Simulation summary

Task: estimate the HISS result for the oxygen interstitial (O_i) in the vicinity of the Si(001)–SiO2 interface (structural model 3) (depth 2.4 Å in amorphous SiO2 measured from interface 1, 2 Si bonds in the 0 charge state, 2 Si bonds in the -2 charge state, EF at VBM(Si), chemical potential from isolated O2) (remark: one site in one model; the defect moves or rebonds away from this site; its depth differs with its charge; not checked against measurements).
Answer: E_form(q = -1) 1.80 eV

Task: estimate the HSE06 result for strontium replacing hafnium paired with yttrium replacing hafnium in polar orthorhombic HfO2 in Pca21, no. 29 (charge 0, spin 1/2, about C1 symmetry, nucleus: Hf with 7 O at 2.06 to 2.27 Å, 2.1 Å from the atom with the most spin) (remark: a lower, rearranged state exists; the electron may be partly the host's own; the isotropic part lacks core polarization).
Answer: ¹⁷⁷Hf A-tensor eigenvalue of smallest magnitude -18.6 MHz, intermediate-magnitude principal value of the ¹⁷⁷Hf hyperfine tensor -18.9 MHz and hafnium-177 hyperfine interaction tensor eigenvalue farthest from zero -20.9 MHz

Q: What does rev-vdW-DF2 give for CH2C(C)CH2 on Al-terminated NiAl(100)?
A: The smallest bond length between C of the adsorbate and Al of the surface is 1.96 angstrom, the longest intra-adsorbate C-C bond length is 1.46 angstrom and the intramolecular C–H bond length of the adsorbed species is 1.10 angstrom.

Task: estimate the r2SCAN+rVV10//rev-vdW-DF2 result for the dissociation of adsorbed AlI3 into adsorbed AlI2 and I on PF3-precovered Al/Ir-terminated IrAl(110) (2.9 PF3/nm²) (slab area 1.02 × 10⁻¹⁴ cm² per cell) (remark: the same calculation in rev-vdW-DF2 missed its lab check on clean surfaces' barriers; the saddle has no imaginary mode on a rigid slab; the layer rearranges into a higher form than its reference, and a lower one may exist).
Answer: ETS − E(gas-phase reactant) -3.19 eV and coverage-induced shift of the transition-state energy from its clean-surface value, both relative to the gas phase 0.40 eV

Q: What does r2SCAN give for an O atom (bonded to 4 Zn; 3.45 Å from the defect) at an O vacancy with one H 3.7 Å away (charge -1; as H on metal; the missing O was bonded to 1 In and 2 Zn; the metals nearest to the vacant site are Zn at 1.7 Å, In at 1.8 Å, Zn at 1.8 Å, Zn at 3.0 Å and In at 3.4 Å) in amorphous In-Zn oxide (In:Zn = 2:1) (remark: not checked against measurements; a learned potential made the glass; it may ionize in a larger cell; metals trap two of the electrons, and in HSE06 such forms are almost never as stable as charge +1; without the cell's charged background, about 0.2 eV higher per unit of positive charge; with the core hole its sign may differ)?
A: The initial-state O 1s core-level shift (CLS) from the mean O binding energy in the defect-free film is -0.14 eV and the change in the atom's initial-state O 1s binding energy on introducing the defect is 0.01 eV.

Q: What does PBEsol give for the band of the symmetric N-H stretch of hydrogen-bonded NH2 bonded to Si (one mode per cell) at the reacting site after the step Ru(chd)(CO)3 → Ru(chd)(CO)2* + CO (chd = 1,3-cyclohexadiene) on (0001)-oriented β-Si3N4 with 6.0 NH2 and 6.0 NH surface species per nm² (computational cell 1.5 nm² in area) (remark: not checked against measurements; the product may have lower forms)?
A: The surface-normal component of the infrared intensity per cell is 5.7 km/mol.

Q: What does r2SCAN+rVV10 give for the reaction Hf(C2H5)* + F* + C2H6(g) → Hf(C2H5)2* + HF(g) at a top Hf atom (originally bonded to 6 F; already out on the surface, 6.3 Å from its lattice site) on m-HfO2(-111) fluorinated to 18.3 F per nm² (on a reconstructed surface, cell area 1.31 nm²) (remark: not checked against measurements; the surface has many rebuilt forms, and lower ones may exist; the surface is metastable, as it has a lower form)?
A: The ligand uptake energy (negative = exothermic) is 2.52 eV.

Task: estimate the PBE0-D3(BJ)/SMD//B3LYP-D4 result for the combined attack of H3PO4 and H3O⁺ on a Si(OSiH3)2(OH)-OSiH3 cluster representing SiO2 with Si–O bond rupture in aqueous medium (associative mechanism, 3 additional explicit waters, preformed etchant complex at 1 mol/L) (remark: this method missed its lab check).
Answer: G(product complex) − G(separated reactants) at 25 °C 35.6 kJ/mol